| Formula | Symmetry | Case | Functional | Remark | Volume per atom [Å3/atom] |
|---|---|---|---|---|---|
| ordered W0.25Mo0.75S2 | P-6m2 | biaxial ε∥ = -1%, (0001) plane | GFN1-xTB (tight binding) | doubtful: it relaxed to a cell whose proportions differ from the given one's by over 8% | 17 |